PBEsol run on LaVOSe2 [C2/m] finished: average DOS within approximately ±0.2 eV of the Fermi level = 0.790 states/eV per atom, spin polarization P close to the Fermi level = 96.65 %, maximum local spin moment = 1.892 μ_B
HSE06 run on Fr2NaAlCl6 [Fm-3m] finished: volume per atom = 28.6 Å^3/atom
PBEsol run on AlB3N4 [R3m] finished: formation enthalpy = -1.13 eV atom⁻¹
PBEsol run on Cs2I3Br [Cm] finished: volume per atom = 52.1 Å^3/atom
PBEsol run on MgCdSTe [Pmm2], neutral S vacancy (V_{S}), vs. pure elements, 32 atoms/cell finished: E_f = 3.26 eV
rVV10 run on TiNiGe [Pnma], (010) surface, 7.4 Å film finished: workfunction = 4.60 eV
PBEsol run on PbO2 (0 0 1) surface [Pnma], 5.6 Å thick film finished: surface energy = 1.31 J m⁻²
PBEsol run on TiTa2W4 (0 0 1) surface [C2/m], 7.1 Å thick film finished: surface energy = 3.77 J m⁻²